| Compound | System | Functional | Remark | Result |
|---|---|---|---|---|
| pristine NiAl(110) | C atom (in a molecule with no bond to the surface; bonded to 3 H and N; C-N 1.45 Å; one of 2 alike) of intact adsorbed Ta(NMe2)5, coverage 1.08 per nm² | r2SCAN+rVV10 | - | smallest bond length d(C–H) 1.09 Å; max. C-H bond distance 1.10 Å; height h above the top non-H atom of the adsorbate-free slab 7.7 Å |
| Si0.5Ge0.5(100)(2×1) surface with one chlorine atom bonded to each end of every dimer | C atom (in C5H5; bonded to 2 H and 2 C) of reacted MgCp2 (turned into C10H10ClMg (with Cl from the slab, on Cl and Si)), coverage 0.82 per nm² | r2SCAN+rVV10 | one random arrangement of the alloy; other products may be lower | smallest bond length d(C–H) 1.09 Å; max. C-H bond distance 1.10 Å; minimum bond distance r_min(C–C) 1.49 Å; maximum C–C bond length 1.50 Å; height h above the top non-H atom of the adsorbate-free slab 1.0 Å |
| clean Si(111)-(2×2) adatom–rest-atom surface | C atom (in C5H7O2; bonded to 3 H and C; one of 2 alike) of reacted acetylacetone (enol) (split into C5H7O2 (on Si) and H (on Si)), coverage 0.65 per nm² | r2SCAN+rVV10 | the real surface's full reconstruction is left out; other products may be lower | smallest bond length d(C–H) 1.09 Å; max. C-H bond distance 1.11 Å; d(C–C) 1.47 Å; height h above the top non-H atom of the adsorbate-free slab 2.5 Å |
| Al2O3(0001) (α phase, clean surface) | C atom (bonded to 3 H and B; C-B 1.62 Å) of intact adsorbed BMe3, coverage 0.73 per nm² | r2SCAN+rVV10 | - | smallest bond length d(C–H) 1.09 Å; max. C-H bond distance 1.10 Å; height h above the top non-H atom of the adsorbate-free slab 2.3 Å |
| a-InGaZnO4 functionalized with OH at 6.9 groups/nm² | C atom (in C4H12HfN2; bonded to 3 H and N; one of 4 alike) of the adsorbed product of the step O-H* + O-Hf(NMe2)3* → (O)2Hf(NMe2)2* + HNMe2 (earlier: Hf(NMe2)4 binds at O-H and loses NMe2 as HNMe2), coverage 0.86 per nm² | r2SCAN+rVV10 | one small patch, and a learned potential made the glass; the surface is metastable, as it has a lower form; the product may have lower forms | smallest bond length d(C–H) 1.09 Å; max. C-H bond distance 1.10 Å; length of the C–N bond 1.45 Å; height h above the top non-H atom of the adsorbate-free slab 1.4 Å |
| hydroxylated wurtzite ZnO(0001), with 5.6 bridging OH per nm² | C atom (bonded to 3 H and N; C-N 1.45 Å; one of 4 alike) of intact adsorbed HfCp(NMe2)3, coverage 0.92 per nm² | r2SCAN+rVV10 | the slab has an unscreened polarization field; partly dissociated, with a bond stretched by over 18%; a bond of the surface opens | smallest bond length d(C–H) 1.09 Å; max. C-H bond distance 1.10 Å; height h above the top non-H atom of the adsorbate-free slab 4.5 Å |